| compound | system | method | remark | distance from Fe to its nearest atom [Å] |
|---|---|---|---|---|
| an extra Fe atom in amorphous InGaZnO4 | charge +3, mean over cells' lowest sites | r²SCAN | this method missed its lab check; a learned potential made the glass | 1.89 |